DFT results

Calculations on the initial uptake of tricarbonyl(trimethylenemethane)ruthenium after the inhibitor 1,2,4-triazole (100 Pa; a full layer wherever it stays) on clean TiN(100) vs. a-SiO<sub>2</sub> with 4.1 OH/nm² (10 Pa precursor partial pressure) with transition-state theory on r2SCAN+rVV10 (no better than guessing on published processes) (remark: this method missed its lab check on sticking probabilities; first steps on ideal surfaces, not a film's selectivity; one patch of a glass that a learned potential made; the reference surface relaxed to a lower form; the slab has a lower form; this approach missed its lab check on selectivity; uptake on TiN(100) may be too low) yield a log₁₀ of the uptake selectivity ratio, TiN(100) over SiO<sub>2</sub>, at 150 °C of -6.9.